Simulation summary

Q: What does PBE+U give for Na3CdNi2F9 (P4/mmm)?
A: The a is 4.167 angstrom and the c-axis lattice parameter is 12.46 angstrom.

Q: What does SevenNet-0 (machine-learned potential) give for ScAlN2 (Fd-3m)?
A: The E − E(P4/mmm ordering) is -81.11 meV per atom.